Q: What does r2SCAN, initial state alone give for Pb₃BiNiNb₃O₁₃ in P1, no. 1 (element: O)?
A: The mean initial-state O 1s core-level binding energy is 527.89 eV and the span of 1s core-level energies over all oxygen sites without final-state effects is 1.55 eV.